DFT results

Compound & System & Method & Remark & Result \\
\hline
interstitial Si atom in the vicinity of the SiO2/Si3N4 interface & d = 2.4 Å from interface 1 (a-Si3N4 side), N_2O_1Si_1 neighbour shell at q = +2, N_2Si_1 at q = -2 & TASK & one site in one model; includes a wider rearrangement of the stack; the defect moves or rebonds away from this site; its depth differs with its charge; the same calculation in HSE06 missed its lab check & thermodynamic charge-state transition energy (0/-2) measured from the valence band top of amorphous Si3N4 3.06 eV \\
interstitial H near the interface of Si3N4 on Si(111) & 0.1 Å into the amorphous Si3N4 from interface 2, bonded to 1 N at charge +1, bonded to 1 Si at charge -1 & HSE06 & one site in one model; this method missed its lab check & thermodynamic charge-state transition energy (0/-1) measured from the valence band top of amorphous Si3N4 1.98 eV; (0/-1) charge transition level below the CBM of amorphous Si3N4 2.46 eV \\